vdW-DF2 gives B2 NiMn a density of states within about 0.2 eV of the Fermi level of 0.750 states/eV per atom, a spin polarisation near the Fermi level of -69.81 % and a largest spin moment on one atom of 3.526 μB.
r2SCAN+D4 predicts that As substituting for Se (next to 4 Zn) in MgZn4Se3Te2 (space group Cm) (6.67% As) has a theoretical widest gap near the Fermi level of 1.811 eV and a theoretical gap between filled and empty levels of 0.000 eV.
r2SCAN gives a (001)-oriented FeB-type HfSi surface (film 10.4 angstroms in thickness) a density of states within about 0.2 eV of the Fermi level of 0.569 states/eV per atom.
PBE gives a (001)-oriented rocksalt BaSe surface (space group Fm-3m) (film 13.3 angstroms in thickness) a surface energy of 0.28 J/m².
r2SCAN+rVV10 gives a neutral vacant oxygen site (site 3 of 3) in orthorhombic BaPbTi2O6 (space group Imm2) (30-atom supercell, elemental reference states) a defect formation energy of 5.75 eV.
r2SCAN predicts that a (110)-oriented CsCl-type CsI surface (space group Pm-3m) (film 6.6 angstroms in thickness) has an ionization potential of 5.27 eV. Experimentally, CsI (Pm-3m) has an ionisation energy of 6.4 eV (photoemission threshold).
PBE predicts that a neutral vacant titanium site (next to 10 Al and 2 Ti) in orthorhombic Ti4PtAl7 (space group Pmmm) (24-atom supercell) has a density of states within about 0.4 eV of the Fermi level of 0.609 states/eV per atom.
optB88-vdW gives phosphorus replacing carbon in trigonal HfZr3CN3 (space group P3m1) (on 1 of 4 sublattice sites) a density of states within about 0.4 eV of the Fermi level of 0.274 states/eV per atom.
r2SCAN predicts that monoclinic TiZr2SiO8 (space group C2/m) has a mean electron mass of 1.15 electron masses.
r2SCAN predicts that neutral nickel on the silicon site (6-fold site) in monoclinic PdNiSi2 (space group P2_1/m) (32-atom supercell) has a density of states within about 0.4 eV of the Fermi level of 0.360 states/eV per atom.
PBEsol gives hexagonal Ru2B3 (space group P6_3/mmc) a density of states within about 0.2 eV of the Fermi level of 0.201 states/eV per atom.
PBE predicts that the (110) surface of RuNiAl2 (space group P4/mmm) (10.5 Å film) (remark: doubtful: it includes the strain energy of another functional's geometry) has a surface energy of 1.92 J/m².